Calculations on a neutral K vacancy (12-fold site) in K2CO3 (P21/c) (24-atom cell, from the pure elements) with MACE-MPA-0 (machine-learned potential) (remark: doubtful: it relaxed to a cell whose proportions differ from the given one's by over 8%) yield an energy of formation of 2.8 eV.
With r²SCAN, we obtain for a neutral In vacancy (site 2 of 2) in Au12AgIn3 (Amm2) (32-atom cell, from the pure elements) an energy of formation of 1.1 eV.
Calculations on a neutral vacancy on the mercury sublattice (site 2 of 2) in Cd$_3$Hg$_2$ZnS$_6$ (P3m1) (48-atom cell, from the pure elements) with HSE (remark: doubtful: it includes the strain energy of another functional's geometry) yield an energy of formation of 3.5 eV.
Calculations on a neutral vacancy on the germanium sublattice (4-fold site) in LaIr$_2$Ge$_2$ (P4/nmm) (30-atom cell, from the pure elements) with r²SCAN yield an energy of formation of 2.1 eV.